According to MACE-MPA-0 (machine-learned potential), the (110) surface of HfTaSi (Fmmm) (4.5 Å film) has a surface energy γ of 1.96 J m-2. At the revPBE level, ordered Ga0.5Al0.5P0.375As0.625 (Pm, No. 6) shows a calculated widest DOS gap near the Fermi level E_F of 1.153 eV and a calculated E_LUMO − E_HOMO of 1.153 eV. At the PW91 level, the (001) surface of PbSeO3 (P21/m) (19.2 Å film) (remark: doubtful: the cells may differ in a second way, such as a distortion that only some of them made, so their differences needn't come from the stated change) shows an ionization potential of 5.83 eV. At the RPBE level, the Ge_In defect in CuInF4 (C2/m, No. 12) (substituted fraction x = 1/5) shows a total magnetic moment per cell of 1 μB and a highest spin moment of any atom of 0.195 μB. According to PBE0@PBE, InGaAlN3 (Cm, No. 8) has a calculated widest DOS gap near the Fermi level E_F of 2.975 eV and a calculated E_LUMO − E_HOMO of 2.975 eV. According to r2SCAN, the (001) surface of NiCu6 (C2/m) (7.6 Å film) has an average DOS within approximately ±0.2 eV of the Fermi level of 0.430 states/eV per atom. According to r2SCAN+D3(BJ), a two-dimensional crystal of NbW2S6 has a work function of 5.94 eV. According to LDA, a (11-20) slab of ordered LiCl0.6Br0.4 (R-3m, No. 166) (5.4 Å slab) has a surface energy γ of 0.46 J m-2. At the PBEsol level, a (11-20) slab of SrZn2Sb2 (P-3m1, No. 164) (4.5 Å slab) shows an electron affinity of 3.06 eV. At the LDA level, the La_Mg defect in MgZn2O3 (Cm, No. 8) (substituted fraction x = 1/6) shows a substitution energy of 0.06 eV. At the PBE0@PBE level, the (11-20) surface of GaAlN2 (P3m1) (6.3 Å film) shows an electron affinity of 2.97 eV. According to PBE, a (100) slab of ordered In0.5Ga0.5As0.5Sb0.5 (Pmm2, No. 25) (10.9 Å slab) has a calculated energy band gap of 0.44 eV.